| Compound | Space group | Method | Surface energy [J/m²] |
|---|---|---|---|
| (110)-oriented AgRbS$_{2}$SeZr surface | No. 63 | r²SCAN+rVV10 | 0.52 |